formula, functional, surface energy [J/m²], distance to a phase boundary [eV], segregation energy [eV]
P in Si(001) at +3.5% strain under H at Δμ = −0.04 eV, DFT (r2SCAN), 0.297, 0.17, -0.319